Computed values

Crystal, Symmetry, Case, Method, Remark, Result
ordered AlSb0.5As0.5, P4/mmm, "+2.4% [110] uniaxial strain, lateral dimensions fixed", PET-OMat-S (machine-learned potential), without LO-TO splitting, ω_max(Γ) 256 cm-1
K2AuCl4, P4/mmm, -, optB88-vdW, -, C44 8.91 GPa; largest normal-mode wavenumber at the simulation cell's Brillouin-zone center 263.3 cm-1; VRH Poisson's ratio 0.262; longitudinal sound speed in the polycrystalline material 2.934 km/s; shear sound speed (polycrystalline) 1.667 km/s; Debye temperature derived from elastic moduli 180.1 K